First-principles data

[optB88-vdW//rev-vdW-DF2] elementary step Al(acac)(N(CH3)2)2* → Al(N(CH3)2)2* + acac* over RuAl(110) with mixed Al/Ru termination, acac: acetylacetonate (remark: this method puts whole depositions too far uphill): reaction energy (each species adsorbed separately) = 0.65 eV
[optB88-vdW//rev-vdW-DF2] SiI3N(C(CH3)(NCH(CH3)2))(CH(CH3)2)* → iPr-amd* + SiI3* on Ni/Si-terminated NiSi(010) (axes b < a < c), iPr-amd: N,N'-diisopropylacetamidinate (remark: not checked against measurements; the surface itself rearranges; a lower, chelated state may have been missed; an adsorbate has partly split): reaction energy (each species adsorbed separately) = -2.68 eV
[RPBE//r2SCAN+rVV10] Ge(111) whose top-layer Ge atoms each carry one H, etch step (*Ge)2GeI2 + I2(g) → (*Ge)GeI3 + *GeI (I2 breaking the Ge-Ge back bond; once the site has reacted with 1 HI), 1.25 nm² surface cell (remark: not checked against measurements; a ligand bridges two atoms, which the equation doesn't show; other bonds change too): reaction energy (from the separated reactants to the product) = 0.57 eV
[rev-vdW-DF2] CHOH* → COH* + H* elementary reaction on Si-terminated ZrSi2 ((021) facet, axes c < a < b) (remark: not checked against measurements): reaction energy (each species adsorbed separately) = 0.08 eV
[PBE0-D3(BJ) on r2SCAN+rVV10 geometries] Nb2O5 (amorphous), reaction Nb-O + HF → Nb-F + H-O of one molecule with one Nb-O bond, single typical site: bond length 2 Å, Nb under attack with 6 O neighbors, departing O with 2 Nb neighbors and a bond angle of 163° (remark: the same calculation in r2SCAN+rVV10 missed its lab check on reaction energies; a learned potential made the glass; other bonds change too; the search is unsure in glasses with a metal; the attacked bond doesn't fully break): reaction energy (from the free gas and the empty glass, negative if favourable) = -0.57 eV
[r2SCAN+rVV10] densified SiO2 glass, reaction Si-O + H2 → Si-H + H-O of one molecule with one Si-O bond, for one 1.65 Å Si–O bond chosen for its low-energy transition state, attacked Si coordinated by 4 O, leaving O by 2 Si, Si–O–Si angle 124° (remark: this method missed its lab check on reaction energies; the glass is a bond-switching model): reaction energy (from the free gas and the empty glass, negative if favourable) = 0.30 eV
[rev-vdW-DF2] reaction Al(CH3CH(CH2)CH3)(MeCp)* → Al(CH3CH(CH2)CH3)* + (MeCp)* on Al-terminated D023-ZrAl3(110) (remark: this method puts whole depositions too far uphill): reaction energy (each species adsorbed separately) = -0.24 eV
[HSE06-D3(BJ)//r2SCAN+rVV10] unpassivated MgO(100) surface, etch step CCl4(g) → CCl3 (on 2 Mg) + Cl (on 2 Mg), where the CCl3 is held only through its Cl, with no bond from its C to the surface (CCl4 breaking its C-Cl bond), 1.41 nm² surface cell (remark: not checked against measurements; a far lower form of the product probably exists): reaction energy (from the separated reactants to the product) = 0.85 eV
[optB88-vdW//rev-vdW-DF2] PH2* → PH* + H* on Cu(111) (remark: not checked against measurements): reaction energy (each species adsorbed separately) = -0.01 eV
[r2SCAN+rVV10//rev-vdW-DF2] CHCHCCH* fragmentation step giving C2H2* + CHC* on a HfN(100) slab with an Hf/N mixed termination (remark: not checked against measurements): reaction energy (each species adsorbed separately) = 0.64 eV
[r2SCAN+rVV10//rev-vdW-DF2] reaction Al(N(CH3)2)2(iPr-amd)* → Al(N(CH3)2)(iPr-amd)* + N(CH3)2* on Al/Cu-terminated θ-CuAl2(101), iPr-amd: N,N'-diisopropylacetamidinate (remark: this method puts whole depositions too far uphill): reaction energy (each species adsorbed separately) = -0.90 eV
[r2SCAN on r2SCAN+rVV10 geometries] Si2N2O (amorphous), reaction Si-N + CH3OH → Si-OCH3 + H-N of one molecule with one Si-N bond, averaged over 3 representative bonds (remark: the same calculation in r2SCAN+rVV10 missed its lab check on reaction energies; a learned potential made the glass; at some sites the attacked bond doesn't fully break): reaction energy (from the free gas and the empty glass, negative if favourable) = 2.63 eV
[r2SCAN+rVV10//rev-vdW-DF2] dissociation of adsorbed H2 into 2 adsorbed H on Rh(211) precovered with 2.2 hexafluoroacetylacetonate per nm², 1.78 nm² cell, hfac: hexafluoroacetylacetonate (remark: not checked against measurements; it may split as it lands; the layer rearranges into a lower form than its reference; the search may have missed a lower arrangement of the layer; the slab's lower magnetic state isn't used): reaction energy (each species adsorbed separately) = -0.60 eV
[r2SCAN+rVV10//rev-vdW-DF2] CH3CH2OH(ads) → CH2CH2OH(ads) + H(ads) on MeCp-covered Ru(0001) (1.9 MeCp/nm²), surface cell area 1.59 nm² (remark: not checked against measurements): reaction energy (each species adsorbed separately) = -0.20 eV
[ωB97M-V//r2SCAN+rVV10] α-AlF3 (01-12) surface with one additional AlF3 unit on it, ligand transfer F* + Al(CH3)3 → CH3* + AlF(CH3)2, which hands CH3 to the added Al atom (originally bonded to 5 F; already with 2 CH3 in place of as many F), 1.92 nm² surface cell (remark: not checked against measurements; other bonds change too; the product has a lower form): reaction energy (from the separated reactants to the separated products) = 1.35 eV, desorption energy of the gaseous product = 2.46 eV
[optB88-vdW//rev-vdW-DF2] dissociation of adsorbed SiH2I2 into adsorbed SiHI2 and adsorbed H on Ni-terminated δ-Ni2Si(100), axes ordered b < a < c, at a CH2CHCH2 precoverage of 2.9 nm⁻², surface cell area 1.05 nm² (remark: not checked against measurements; the layer rearranges into a higher form than its reference, and a lower one may exist; it may split as it lands): reaction energy (each species adsorbed separately) = -0.32 eV
[rev-vdW-DF2] the reaction MoBr3* → MoBr2* + Br* on Mo/Si-terminated tetragonal MoSi2(110) (remark: this method puts whole depositions too far uphill): reaction energy (each species adsorbed separately) = 0.10 eV
[r2SCAN+rVV10] otherwise clean (110)-oriented GaSb surface, reaction PH2* + H* → PH* + H2(g) (elimination from an adsorbed fragment; the group's H leaves with the other site's H) at two bonded surface atoms (Ga-PH2 and Sb-H), 1.58 nm² surface cell (remark: not checked against measurements): reaction energy (to the separated products) = 0.47 eV, reaction energy (to the adsorbed products, before desorption) = 0.40 eV, desorption energy of the gaseous product = 0.07 eV
[optB88-vdW//rev-vdW-DF2] elementary step CH3OH* → CH3O* + H* on Cl-covered Mo(110) with 8.9 preadsorbed Cl atoms per nm², surface cell area 1.12 nm² (remark: not checked against measurements; the layer rearranges into a higher form than its reference, and a lower one may exist): reaction energy (each species adsorbed separately) = -0.69 eV
[r2SCAN+rVV10] BPSG with an atomic ratio B:P:Si = 3:2:14 (modeled as Si28B6P4O75), reaction Si-O + H2S → Si-SH + H-O of one molecule with one Si-O bond, attack at Si 4-fold coordinated by O, leaving O linked to 1 B and 1 Si with a 140° bond angle, one 1.6 Å bond chosen for low product energy (remark: this method missed its lab check on reaction energies; the glass is a bond-switching model): reaction energy (from the free gas and the empty glass, negative if favourable) = 0.06 eV
[RPBE//r2SCAN+rVV10] slab of Si(110) whose top-layer atoms are each capped with one H, etch step (*Si)(*SiH)SiH2 → the surface without it + SiH2(g) (SiH2 leaving; once the site has reacted with 1 H2), 1.25 nm² surface cell (remark: r2SCAN+rVV10 missed its lab check on desorption): reaction energy (to the separated products) = 2.37 eV
[rev-vdW-DF2//r2SCAN+rVV10] Si0.5Ge0.5(001)-(2×1) at the Si in-plane lattice parameter (ε = −2.0%), otherwise clean, reaction SiHCl2* → SiHCl* + Cl* (decomposition of an adsorbed fragment; the group's Cl moves to a surface Si atom that is three or more bonds from its site, and its Si atom bonds to a surface Si atom that is two bonds from its site) at the two atoms of one dimer (Si-SiHCl2 and Si-H), 2.36 nm² surface cell (remark: not checked against measurements; a state with two lone dangling bonds may have a lower, spin-polarized form; one random arrangement of the alloy): reaction energy = -0.29 eV
[rev-vdW-DF2//r2SCAN+rVV10] β-Si3N4(0001) with 6.0 NH2 and 6.0 NH per nm², reaction N-SiH2(NHtBu)* + NH2 → N-SiH2(NH2)* + NHtBu (ligand's substitution by a radical; following N-H* + SiH2(NHtBu)2 → N-SiH2(NHtBu)* + tBuNH2; the grafted Si is bonded to one NH of the surface), 1.50 nm² cell (remark: not checked against measurements): reaction energy (from the separated reactants to the separated products) = -0.30 eV, reaction energy (from the separated reactants to the adsorbed products, before desorption) = -0.63 eV, desorption energy of the gaseous product = 0.33 eV
[rev-vdW-DF2 on r2SCAN+rVV10 geometries] Y2Si2O7 (amorphous), reaction Si-O + HF → Si-F + H-O of one molecule with one Si-O bond, single typical site: bond length 1.64 Å, Si under attack with 4 O neighbors, departing O with 2 Si neighbors and a bond angle of 134° (remark: the same calculation in r2SCAN+rVV10 missed its lab check on reaction energies; a learned potential made the glass; the search is unsure in glasses with a metal): reaction energy (from the free gas and the empty glass, negative if favourable) = 0.77 eV
[optB88-vdW//rev-vdW-DF2] the reaction Hf(N(CH3)2)3(Cp)* + H* → Hf(N(CH3)2)3* + CpH* on Si-terminated HfSi(210) (axes b < c < a) (remark: this method puts whole depositions too far uphill): reaction energy (each species adsorbed separately) = -0.79 eV
[r2SCAN+rVV10//rev-vdW-DF2] reaction HCl* → Cl* + H* on Ru/Si-terminated CsCl-type RuSi(110) precovered with 6.2 P per nm², surface cell area 0.97 nm² (remark: not checked against measurements; the surface itself rearranges): reaction energy (each species adsorbed separately) = -0.41 eV
[ωB97M-V//r2SCAN+rVV10] fluorinated monoclinic ZrO2(-111), with 18.0 F per nm², ligand transfer F* + HCOOH → HCOO* + HF, which hands HCOO to a top Zr atom (originally bonded to 5 F and 3 O), 1.33 nm² cell (remark: not checked against measurements; the product has a lower form; the starting site has a lower form; the surface is metastable, as it has a lower form): reaction energy (from the separated reactants to the separated products) = 0.14 eV, desorption energy of the gaseous product = 0.52 eV
[RPBE//r2SCAN+rVV10] hydroxylated anatase-phase TiO2 (001), terminal OH site density 4.7 per nm², reaction O-H* + TiCl4 → O-TiCl3* + HCl (first ligand exchange), 1.28 nm² surface cell (remark: not checked against measurements): reaction energy (from the separated reactants to the separated products, at the best site found) = 0.65 eV
[RPBE//rev-vdW-DF2] bond scission in adsorbed HCO yielding CH* + O* on the Si/Ti-terminated (131) plane of the C54 polymorph of TiSi2 (Miller indices for a < b < c) (remark: not checked against measurements): reaction energy (each species adsorbed separately) = -1.39 eV
[r2SCAN+rVV10] α-Al2O3(0001) hydroxylated to 15.3 bridging OH/nm², reaction O-H* + InMe2(dmp) → O-InMe(dmp)* + CH4 (first ligand exchange; dmp = 3-dimethylaminopropyl), 1.37 nm² supercell (remark: not checked against measurements): reaction energy (from the separated reactants to the separated products) = -1.28 eV, reaction energy (from the separated reactants to the separated products, at the best site found) = -1.41 eV, reaction energy (from the separated reactants to the adsorbed products, before desorption) = -1.54 eV, desorption energy of the gaseous product = 0.26 eV
[rev-vdW-DF2] the reaction HCO* → CO* + H* on Al-terminated NiAl(100) (remark: not checked against measurements): reaction energy (each species adsorbed separately) = 0.56 eV
[optB88-vdW//rev-vdW-DF2] reaction Mo((CH3)3CN)2(N(CH3)2)2* + H* → Mo((CH3)3CN)2(N(CH3)2)* + HN(CH3)2* on Si-terminated Mo5Si3(110) (remark: this method puts whole depositions too far uphill): reaction energy (each species adsorbed separately) = -0.51 eV